Calculated properties

α-cristobalite SiO2(101) with 4.9 single silanols per nm², surface O atom (bonded to H and Si, and to Hf of the adsorbate; level with the adsorbate-free surface's top heavy atom) beside the adsorbed product of the step O-Hf(NEtMe)3* + NH3 → O-Hf(NH2)(NEtMe)2* + HNEtMe (earlier: Hf(NEtMe)4 binds at O-H and loses NEtMe as HNEtMe), coverage 0.61 per nm² / r2SCAN+rVV10 (remark: the product may have lower forms) / O-H bond distance 0.97 Å / O-Si bond distance 1.65 Å / d(O–Hf_ads) 2.53 Å
surface-hydroxylated m-HfO$_2$(-111) (2.3 OH_t and 2.3 OH_br per nm²), surface O atom (bonded to H and 2 Hf; 0.3 Å below the adsorbate-free surface's top heavy atom) beside intact adsorbed SF6, adsorbed at an areal density of 0.76/nm² / r2SCAN+rVV10 / O-H bond distance 0.96 Å / smallest bond length d(O–Hf) 2.19 Å / longest O-Hf bond distance 2.29 Å
hydroxylated α-Al$_2$O$_3$(0001) surface with 15.3 bridging OH groups per nm², O atom (in a molecule with no bond to the surface; bonded to H and C; accepting 2 H bonds from O, donating an H bond to O) of intact adsorbed MeOH, adsorbed at an areal density of 0.73/nm² / r2SCAN+rVV10 / O-H bond distance 0.99 Å / O-C bond distance 1.42 Å / length of the shortest hydrogen bond accepted from O (H to acceptor) 1.93 Å / H-bond distance between its own H and the accepting O atom 1.65 Å / vertical offset Δz from the highest non-H atom of the pre-adsorption surface 2.3 Å